Computed values

Cl-covered Si(001)-2×1, strained by −1.5% in its plane, reaction SiH4(g) + Cl* → H* + SiH3Cl(g) (exchange with a surface group; the two bonds swap partners) at a surface Si atom, 2.29 nm² cell / ωB97M-V//r2SCAN+rVV10 (remark: not checked against measurements; includes a rearrangement after desorption) / energetic span δE, max(Ej − Ei) with state j after state i, desorption included 1.71 eV
fluorine-terminated rutile SnO₂(110) slab (4.7 on-top and 4.7 bridge-site F per nm²) that has adsorbed 3.1 HF per nm², 1.29 nm^2 surface supercell / r2SCAN+rVV10 (remark: a rebuilt layer, which a real surface needn't reach; sensitive to the slab's thickness) / highest occupied state of the slab's upper half relative to the vacuum level -9.70 eV / conduction band minimum of the slab's upper half relative to vacuum -7.69 eV